First-principles data

| crystal | space group | case | method | remark | ionization energy [eV] |
|---|---|---|---|---|---|
| Cu$_2$ScO$_4$ | No. 88 | (101) surface plane, outermost layer O, subsurface ScO, from the bulk band edges | r2SCAN | - | 5.43 |
| AgCuInGaTe$_4$ | No. 82 | (101) surface plane, outermost layer Te, subsurface In, from the bulk band edges | r2SCAN+rVV10 | - | 4.96 |
| KCuO2 | Cmcm | (010) surface, ending in K over 2 O, from the bulk band edges | r2SCAN | - | 3.18 |
| GaMoO4 | I41md | (110) surface, ending in 2 O over GaMo, from the bulk band edges | HSE06 | - | 7.03 |
| C4H3KN2O4 | C2/c | (010) surface, ending in O over C, from the bulk band edges | r2SCAN+rVV10 | - | 6.28 |
| K$_3$NdV$_2$O$_8$ | No. 11 | (100) surface plane, outermost layer half a layer of K, subsurface O, from the bulk band edges | HSE06 | 4f levels left out | 5.83 |
| LiNO₃ | R-3c | (10-11) face, outermost layer half a layer of LiO₂, subsurface NO, from the bulk band edges | HSE06 | - | 8.77 |
| Cu2SiTe3 | Cc | (11-1) surface, ending in 2 Te over CuSi, from the bulk band edges | HSE06 | - | 4.89 |
| Cu3TaTe4 | P-43m | (110) surface, ending in half a plane of Cu2Te2 over CuTaTe2, from the bulk band edges | HSE06 | - | 4.85 |
| LiSrP3O9 | P-1 | (010) surface, ending in O over O, O and P, from the bulk band edges | r2SCAN | - | 8.66 |
| LiCaUF8 | I-4 | (112) surface, ending in F over F and F, from the bulk band edges | r2SCAN+U | - | 7.86 |
| trirutile Al$_2$TeO$_6$ | - | (101) surface plane, outermost layer O, subsurface Al, O, O and Te, from the bulk band edges | r2SCAN | - | 7.37 |
| CuSb$_2$F$_{12}$ | No. 2 | (100) surface plane, outermost layer F, subsurface F, from the bulk band edges | r2SCAN+rVV10 | - | 9.32 |
| ordered Sb$_2$Se$_{1.5}$S$_{1.5}$ | No. 26 | (010) surface plane, outermost layer S, subsurface Sb, S, Se and Sb, from the bulk band edges | r2SCAN+rVV10 | - | 6.14 |
| Ba2Zn2O2TeSe | P3m1 | (10-10) surface, ending in half a plane of Zn2O2 over BaSe, from the bulk band edges | HSE06 | - | 4.47 |
| (101)-oriented CsTa(PO₄)₂ surface | #12 | O termination above O and 2 O, from the bulk band edges | r2SCAN | - | 7.97 |
| RuSeS | No. 198 | (111) surface plane, outermost layer 3 Se, subsurface S, from the bulk band edges | r2SCAN | - | 6.34 |
| Mg2NiO3 | Immm | (103) surface, ending in Mg2NiO3 over Mg2NiO3, from the bulk band edges | HSE06 | - | 5.61 |
| RbNdTa2O7 | P4/mmm | (100) surface, ending in RbNdO2 over Ta2O5, from the bulk band edges | HSE06 | 4f levels left out | 5.41 |
| hexagonal perovskite Ba$_5$Ta$_4$O$_{15}$ | - | (10$\bar{1}$0) surface plane, outermost layer half a layer of O, subsurface Ba$_2$TaO$_2$, from the bulk band edges | r2SCAN | - | 5.63 |
| AgPd(SO$_4$)$_2$ | No. 12 | (112) surface plane, outermost layer O, subsurface O, from the bulk band edges | r2SCAN | - | 7.58 |
| CoPSe | No. 61 | (001) surface plane, outermost layer Se, subsurface Co, from the bulk band edges | r2SCAN | - | 5.28 |
| CoSbS | No. 61 | (010) surface plane, outermost layer Sb, subsurface Co, from the bulk band edges | r2SCAN | - | 5.23 |
| Ta$_2$O$_5$ | No. 59 | (100) surface plane, outermost layer Ta$_2$O$_5$, subsurface Ta$_2$O$_5$, from the bulk band edges | r2SCAN | - | 6.95 |
| InVF$_4$ | No. 15 | (31$\bar{1}$) surface plane, outermost layer F, subsurface F and F, from the bulk band edges | HSE06 | - | 5.44 |
| škáchaite (CaCo(CO$_3$)$_2$) | - | (0001) surface plane, outermost layer half a layer of Co, subsurface CO$_3$, from the bulk band edges | HSE06 | - | 6.99 |
| Ba3Cu3Sc4O12 | I4/mcm | (100) surface, ending in 2 O over Cu, from the bulk band edges | r2SCAN | - | 5.62 |
| HfVO$_4$ | No. 12 | (110) surface plane, outermost layer O, subsurface O and V, from the bulk band edges | r2SCAN+U | - | 5.79 |
| BaSrHf2O6 | I-42m | (101) surface, ending in half a plane of BaO over O, from the bulk band edges | HSE06 | - | 6.92 |
| BaSrMgAsP | No. 36 | (100) surface plane, outermost layer BaSrMgAsP, subsurface BaSrMgAsP, from the bulk band edges | r2SCAN+rVV10 | - | 3.82 |
| BaPuO$_3$ | No. 62 | (010) surface plane, outermost layer BaO, subsurface O, from the bulk band edges | r2SCAN | - | 2.06 |
| BaBi$_6$O$_4$(PO$_4$)$_4$ | No. 2 | (1$\bar{1}$0) surface plane, outermost layer Bi, subsurface O, from the bulk band edges | r2SCAN | - | 6.54 |